transition-state theory on r²SCAN+rVV10 gives the reaction Ge-O-H* + LaCp3 → Ge-O-La(C5H5)2* + CpH (next cycle's ligand exchange; following O-H* + GeCl4 → O-GeCl3* + HCl and then O-GeCl3* + H2O → O-GeCl2(OH)* + HCl and then O-GeCl2(OH)* + H2O → O-GeCl(OH)2* + HCl and then O-GeCl(OH)2* + H2O → O-Ge(OH)3* + HCl; the grafted Ge is bonded to one O of the surface) on OH-terminated α-cristobalite SiO2(101) with 4.9 OH nm⁻² as single silanols (1.63 nm² supercell) (remark: this method missed its lab check on barriers; the products lie above the transition state) a log10 of the first-order rate constant in s⁻¹ for barrier crossing from the adsorbed state at 100 °C of 6.5, a log10 of the first-order rate constant in s⁻¹ for barrier crossing from the adsorbed state at 200 °C of 7.9, a log10 of the first-order rate constant in s⁻¹ for barrier crossing from the adsorbed state at 300 °C of 8.8 and a log10 of the first-order rate constant in s⁻¹ for barrier crossing from the adsorbed state at 400 °C of 9.4.

transition-state theory on RPBE//r²SCAN+rVV10 gives the reaction NH2* → NH* + H* (decomposition of an adsorbed fragment; the group's H moves to a surface Ge atom that is three or more bonds from its site, and its N atom bonds to a surface Ge atom that is bonded to its site) at the two atoms of one dimer (Ge-NH2 and Ge-H) on Ge(001) 2×1 surface without co-adsorbates (2.56 nm² surface cell) (remark: r2SCAN+rVV10 missed its lab check on barriers) a base-10 logarithm of the barrier-crossing rate constant in s⁻¹ at 300 °C of -3.9, a base-10 logarithm of the barrier-crossing rate constant in s⁻¹ at 400 °C of -1.6 and a base-10 logarithm of the barrier-crossing rate constant in s⁻¹ at 500 °C of 0.2.

transition-state theory on RPBE//r²SCAN+rVV10 predicts that the etch step (*N)SiF3 + HF(g) + H2O(g) → *NH + H2O(g) + SiF4(g) (HF breaking the last Si-N back bond, with H2O as the proton's relay; once the site has reacted with 2 HF; the site also has a dative bond) on β-Si3N4(0001) with a NH2 coverage of 6.0 nm⁻² and a NH coverage of 6.0 nm⁻² (1.50 nm² surface cell) (remark: r2SCAN+rVV10 missed its lab check on barriers; the reference surface relaxed to a lower form) has a log10 of the first-order rate constant in s⁻¹ for reaction of the adsorbed reactant at 25 °C of -5.9, a log10 of the first-order rate constant in s⁻¹ for reaction of the adsorbed reactant at 250 °C of 2.1 and a log10 of the first-order rate constant in s⁻¹ for reaction of the adsorbed reactant at 600 °C of 6.4.